Simulation summary

Crystal & System & Theory & Remark & Result \\
\hline
reaction Hf(CH3O)(MeCp)(CH3)* → Hf(CH3O)(CH3)* + (MeCp)* on Hf/N-terminated HfN(100) & - & harmonic transition-state theory on r2SCAN+rVV10//rev-vdW-DF2 & the same calculation in rev-vdW-DF2 missed its lab check on barriers & log10 k_fwd (s⁻¹) at 200 °C -2.6; log10 k_fwd (s⁻¹) at 300 °C 0.0; log10 k_fwd (s⁻¹) at 400 °C 1.9; log10 of the reverse rate constant in s⁻¹ at 300 °C, per site at unit coverages 4.0 \\
cleavage of hydrogen from surface-bound AlH(CH3)2Cl, with Al(CH3)2Cl and H both staying adsorbed, on Al3Ta(110) terminated by aluminum & - & harmonic transition-state theory on RPBE//rev-vdW-DF2 & - & log10 k_fwd (s⁻¹) at 200 °C 4.3; log10 k_fwd (s⁻¹) at 300 °C 5.6; log10 k_fwd (s⁻¹) at 400 °C 6.5; log10 of the reverse rate constant in s⁻¹ at 300 °C, per site at unit coverages 8.9 \\
H2O* + Cl* → HCl* + OH* on RuAl(110) (Al/Ru termination) & - & harmonic transition-state theory on rev-vdW-DF2 & this method missed its lab check on barriers & log10 of the forward rate coefficient in s⁻¹ per surface site at 200 °C, for unit coverages of the reactants 3.7; log10 of the forward rate coefficient in s⁻¹ per surface site at 300 °C, for unit coverages of the reactants 5.2; log10 of the forward rate coefficient in s⁻¹ per surface site at 400 °C, for unit coverages of the reactants 6.3; log10 of the reverse rate constant in s⁻¹ at 300 °C, per site at unit coverages 10.8 \\
AlF* + H* → Al* + HF* on the Al-terminated NiAl(100) surface & - & harmonic transition-state theory on r2SCAN+rVV10//rev-vdW-DF2 & the same calculation in rev-vdW-DF2 missed its lab check on barriers; freeing the products takes more than this barrier; a much lower path may exist; probably too high; only an estimate, as no saddle converged; a reactant or product has no intact minimum & log10 of the forward rate coefficient in s⁻¹ per surface site at 200 °C, for unit coverages of the reactants -8.2; log10 of the forward rate coefficient in s⁻¹ per surface site at 300 °C, for unit coverages of the reactants -4.5; log10 of the forward rate coefficient in s⁻¹ per surface site at 400 °C, for unit coverages of the reactants -1.8 \\
the reaction Al(C2H5)2Br* → Al(C2H5)Br* + C2H5* on Al-terminated D023-ZrAl3(110) & - & harmonic transition-state theory on RPBE//rev-vdW-DF2 & no saddle, as the path falls straight to the products & log10 k_fwd (s⁻¹) at 200 °C 12.5; log10 k_fwd (s⁻¹) at 300 °C 12.5; log10 k_fwd (s⁻¹) at 400 °C 12.4; log10 of the reverse rate constant in s⁻¹ at 300 °C, per site at unit coverages 8.8; log10 of the fraction of gas-phase collisions with the surface that lead to reaction at 300 °C -1.1 \\
reaction TiCpCl2* → TiCl2* + (Cp)* on Si/Ti-terminated Ti5Si3(0001) & - & harmonic transition-state theory on optB88-vdW//rev-vdW-DF2 & the same calculation in rev-vdW-DF2 missed its lab check on barriers; the program warned about an electronic state; an adsorbate's ring lies on the surface, and has nearly left its metal & log10 k_fwd (s⁻¹) at 200 °C 5.7; log10 k_fwd (s⁻¹) at 300 °C 6.9; log10 k_fwd (s⁻¹) at 400 °C 7.8 \\
reaction MoHCp2* → MoH(Cp)* + (Cp)* on Mo(111) & - & harmonic transition-state theory on optB88-vdW//rev-vdW-DF2 & the same calculation in rev-vdW-DF2 missed its lab check on barriers; an adsorbate's ring lies on the surface, and has nearly left its metal & log10 k_fwd (s⁻¹) at 200 °C 9.7; log10 k_fwd (s⁻¹) at 300 °C 10.2; log10 k_fwd (s⁻¹) at 400 °C 10.6 \\
elementary step cyclo[CCH2CHCHCCHCHCH]* → cyclo[CCHCHCHCCHCHCH]* + H* on the Rh(100) surface & - & harmonic transition-state theory on optB88-vdW//rev-vdW-DF2 & the same calculation in rev-vdW-DF2 missed its lab check on barriers & log10 k_fwd (s⁻¹) at 200 °C 8.1; log10 k_fwd (s⁻¹) at 300 °C 9.0; log10 k_fwd (s⁻¹) at 400 °C 9.6; log10 of the reverse rate constant in s⁻¹ at 300 °C, per site at unit coverages 6.9 \\
reaction Si3H8* → SiH3SiH2* + SiH3* on Si-terminated MnP-type RhSi(011) (axes b < a < c) precovered with 4.4 PF3 per nm² & 1.58 nm² cell & harmonic transition-state theory on r2SCAN+rVV10//rev-vdW-DF2 & the same calculation in rev-vdW-DF2 missed its lab check on clean surfaces' barriers; it may split as it lands; only an estimate, as no saddle converged & log10 k_fwd (s⁻¹) at 200 °C 4.7; log10 k_fwd (s⁻¹) at 300 °C 5.9; log10 k_fwd (s⁻¹) at 400 °C 6.7 \\
MoF6* + SiCl3* → MoF5* + SiCl3F* on Mo/Si-terminated t-MoSi2(110) & - & harmonic transition-state theory on r2SCAN+rVV10//rev-vdW-DF2 & the same calculation in rev-vdW-DF2 missed its lab check on barriers; DFT didn't follow the whole path & log10 of the forward rate coefficient in s⁻¹ per surface site at 200 °C, for unit coverages of the reactants 6.1; log10 of the forward rate coefficient in s⁻¹ per surface site at 300 °C, for unit coverages of the reactants 7.3; log10 of the forward rate coefficient in s⁻¹ per surface site at 400 °C, for unit coverages of the reactants 8.1; log10 of the reverse rate constant in s⁻¹ at 300 °C, per site at unit coverages -9.0 \\
NbCl5* + H* → NbCl4* + HCl* at the Si-terminated (10-12) facet of NbSi2 with 9.8 H per nm² already preadsorbed & 1.53 nm² cell & harmonic transition-state theory on optB88-vdW//rev-vdW-DF2 & the same calculation in rev-vdW-DF2 missed its lab check on clean surfaces' barriers; the surface itself rearranges; the layer rearranges into a higher form than its reference, and a lower one may exist; may be too fast, as any rise to the separated fragments isn't counted & log10 of the forward rate coefficient in s⁻¹ per surface site at 200 °C, for unit coverages of the reactants -3.4; log10 of the forward rate coefficient in s⁻¹ per surface site at 300 °C, for unit coverages of the reactants -0.4; log10 of the forward rate coefficient in s⁻¹ per surface site at 400 °C, for unit coverages of the reactants 1.7 \\
the reaction CF4* → CF3* + F* on W(110) & - & harmonic transition-state theory on RPBE//rev-vdW-DF2 & - & log10 k_fwd (s⁻¹) at 200 °C -2.0; log10 k_fwd (s⁻¹) at 300 °C 0.6; log10 k_fwd (s⁻¹) at 400 °C 2.5; log10 of the reverse rate constant in s⁻¹ at 300 °C, per site at unit coverages -7.8; log10 of the fraction of gas-phase collisions with the surface that lead to reaction at 300 °C -14.8 \\
reaction Ru(cyclo[CCHCHCHCHCH])(chd)* → Ru(chd)* + cyclo[CCHCHCHCHCH]* on Ru(0001) precovered with 7.5 CO per nm² & 1.59 nm² cell, chd: 1,3-cyclohexadiene & harmonic transition-state theory on r2SCAN+rVV10//rev-vdW-DF2 & the same calculation in rev-vdW-DF2 missed its lab check on clean surfaces' barriers; an adsorbate's ring lies on the surface, and has nearly left its metal & log10 k_fwd (s⁻¹) at 200 °C 6.9; log10 k_fwd (s⁻¹) at 300 °C 7.9; log10 k_fwd (s⁻¹) at 400 °C 8.6 \\
Si3H8* → SiH3SiH2SiH2* + H* step on Si-terminated Mo3Si(110) at a PF3 precoverage of 3.7 nm⁻² & 1.35 nm² cell & harmonic transition-state theory on RPBE//rev-vdW-DF2 & the layer rearranges into a higher form than its reference, and a lower one may exist; the reactant is unbound in this method, so this means little & log10 k_fwd (s⁻¹) at 200 °C 12.3; log10 k_fwd (s⁻¹) at 300 °C 12.5; log10 k_fwd (s⁻¹) at 400 °C 12.6 \\
the reaction H2O* → OH* + H* on Al/Rh-terminated RhAl(110) precovered with 3.0 AlCl per nm² & 1.01 nm² cell & harmonic transition-state theory on RPBE//rev-vdW-DF2 & the search may have missed a lower arrangement of the layer & log10 k_fwd (s⁻¹) at 200 °C 6.4; log10 k_fwd (s⁻¹) at 300 °C 7.5; log10 k_fwd (s⁻¹) at 400 °C 8.2; log10 of the reverse rate constant in s⁻¹ at 300 °C, per site at unit coverages 4.6 \\
reaction Ir(C2H4)2(Cp)* + H* → Ir(C2H4)2* + CpH* on Ir(100) & - & harmonic transition-state theory on RPBE//rev-vdW-DF2 & only an estimate, as no saddle converged & log10 of the forward rate coefficient in s⁻¹ per surface site at 200 °C, for unit coverages of the reactants 7.7; log10 of the forward rate coefficient in s⁻¹ per surface site at 300 °C, for unit coverages of the reactants 8.5; log10 of the forward rate coefficient in s⁻¹ per surface site at 400 °C, for unit coverages of the reactants 9.0 \\
reaction MoCp2* + H* → Mo(Cp)* + CpH* on Mo/N-terminated β-Mo2N(001) & - & harmonic transition-state theory on RPBE//rev-vdW-DF2 & an adsorbate's ring lies on the surface, and has nearly left its metal; a lower path, on which other bonds change too, may exist; only an estimate, as no saddle converged & log10 of the forward rate coefficient in s⁻¹ per surface site at 200 °C, for unit coverages of the reactants -11.1; log10 of the forward rate coefficient in s⁻¹ per surface site at 300 °C, for unit coverages of the reactants -6.7; log10 of the forward rate coefficient in s⁻¹ per surface site at 400 °C, for unit coverages of the reactants -3.6 \\
decomposition of SiH2Cl2* to SiHCl2* + H* over Ni/Si-terminated NiSi(111) in the presence of coadsorbed CH2CHCH2 (1.7 nm⁻²) & 1.16 nm² cell & harmonic transition-state theory on rev-vdW-DF2 & this method missed its lab check on clean surfaces' barriers; the saddle is mainly another motion than the bond's breaking & log10 k_fwd (s⁻¹) at 200 °C 10.2; log10 k_fwd (s⁻¹) at 300 °C 10.5; log10 k_fwd (s⁻¹) at 400 °C 10.6; log10 of the reverse rate constant in s⁻¹ at 300 °C, per site at unit coverages -0.3; decadic logarithm of the reactive sticking coefficient at 300 °C in the absence of blocking by the layer -1.9 \\
reaction Ti(CH3)Cp2* → TiCp2* + CH3* on Si/Ti-terminated C54-TiSi2(131) (axes a < b < c) & - & harmonic transition-state theory on rev-vdW-DF2 & this method missed its lab check on barriers; an adsorbate's ring lies on the surface, and has nearly left its metal & log10 k_fwd (s⁻¹) at 200 °C 6.4; log10 k_fwd (s⁻¹) at 300 °C 7.6; log10 k_fwd (s⁻¹) at 400 °C 8.4; log10 of the reverse rate constant in s⁻¹ at 300 °C, per site at unit coverages 1.4 \\
reaction CH3* → CH2* + H* on Si-terminated IrSi(011) (axes b < a < c) precovered with 8.9 CH3 per nm² & 1.57 nm² cell & harmonic transition-state theory on rev-vdW-DF2 & this method missed its lab check on clean surfaces' barriers; the layer has a lower arrangement that the search missed & log10 k_fwd (s⁻¹) at 200 °C 9.3; log10 k_fwd (s⁻¹) at 300 °C 9.9; log10 k_fwd (s⁻¹) at 400 °C 10.4; log10 of the reverse rate constant in s⁻¹ at 300 °C, per site at unit coverages 4.4 \\
the reaction TaI5* → TaI4* + I* on Si-terminated TaSi2(10-12) precovered with 6.5 CH3 per nm² & 1.53 nm² cell & harmonic transition-state theory on RPBE//rev-vdW-DF2 & the surface itself rearranges; an adsorbed state may be short-lived; may be too fast, as any rise to the separated fragments isn't counted; the reactant is unbound in this method, so this means little & log10 k_fwd (s⁻¹) at 200 °C 9.2; log10 k_fwd (s⁻¹) at 300 °C 9.8; log10 k_fwd (s⁻¹) at 400 °C 10.2 \\
the reaction CH2CH* → CH2* + CH* on Al/Cu-terminated η2-CuAl(001) (axes b < c < a) & - & harmonic transition-state theory on r2SCAN+rVV10//rev-vdW-DF2 & the same calculation in rev-vdW-DF2 missed its lab check on barriers & log10 k_fwd (s⁻¹) at 200 °C -2.3; log10 k_fwd (s⁻¹) at 300 °C 0.5; log10 k_fwd (s⁻¹) at 400 °C 2.4; log10 of the reverse rate constant in s⁻¹ at 300 °C, per site at unit coverages -1.3 \\
reaction AlI3* → AlI2* + I* on Al-terminated γ-TiAl(110) precovered with 17.5 F per nm² & 1.37 nm² cell & harmonic transition-state theory on RPBE//rev-vdW-DF2 & the surface itself rearranges; the layer rearranges into a higher form than its reference, and a lower one may exist; it may split as it lands; the layer has a lower arrangement that the search missed; the layer rearranges into a lower form than its reference; the search may have missed a lower arrangement of the layer; may include a further rebuilding of the surface; the path may rise further; only an estimate, as no saddle converged; may be too fast, as any rise to the separated fragments isn't counted & log10 k_fwd (s⁻¹) at 200 °C 5.3; log10 k_fwd (s⁻¹) at 300 °C 6.5; log10 k_fwd (s⁻¹) at 400 °C 7.3 \\
the reaction SiHCl3* → SiCl3* + H* on Co/Si-terminated CoSi(100) precovered with 8.5 Cl per nm² & 1.17 nm² cell & harmonic transition-state theory on rev-vdW-DF2 & this method missed its lab check on clean surfaces' barriers; the surface itself rearranges; the layer rearranges into a higher form than its reference, and a lower one may exist; may be too fast, as any rise to the separated fragments isn't counted & log10 k_fwd (s⁻¹) at 200 °C -7.8; log10 k_fwd (s⁻¹) at 300 °C -4.4; log10 k_fwd (s⁻¹) at 400 °C -2.0 \\
the reaction vtms* → Si(CH3)3* + CH2CH* on Al/Cu-terminated θ-CuAl2(101) & vtms: vinyltrimethylsilane, SiC5H12 & harmonic transition-state theory on optB88-vdW//rev-vdW-DF2 & the same calculation in rev-vdW-DF2 missed its lab check on barriers; the surface itself rearranges & log10 k_fwd (s⁻¹) at 200 °C -1.8; log10 k_fwd (s⁻¹) at 300 °C 0.6; log10 k_fwd (s⁻¹) at 400 °C 2.3; log10 of the reverse rate constant in s⁻¹ at 300 °C, per site at unit coverages 1.5; log10 of the fraction of gas-phase collisions with the surface that lead to reaction at 300 °C -9.1 \\
HCl* → Cl* + H*, IrAl(110), Al/Ir-terminated, 7.8 Cl·nm⁻² pre-adsorbed & 1.02 nm² cell & harmonic transition-state theory on RPBE//rev-vdW-DF2 & the barrier may be too high, as the path starts above the reactants' lowest state; the layer rearranges into a higher form than its reference, and a lower one may exist & log10 k_fwd (s⁻¹) at 200 °C -2.3; log10 k_fwd (s⁻¹) at 300 °C 0.0; log10 k_fwd (s⁻¹) at 400 °C 1.7; decadic logarithm of the reactive sticking coefficient at 300 °C in the absence of blocking by the layer -14.5 \\
reaction cyclo[C(CH3)(Si)CHCHCHCH]* → (MeCp)* + Si* on Sc/Si-terminated ScSi(010) (axes c < a < b) & - & harmonic transition-state theory on RPBE//rev-vdW-DF2 & - & log10 k_fwd (s⁻¹) at 200 °C 10.3; log10 k_fwd (s⁻¹) at 300 °C 10.6; log10 k_fwd (s⁻¹) at 400 °C 10.9; log10 of the reverse rate constant in s⁻¹ at 300 °C, per site at unit coverages -3.4 \\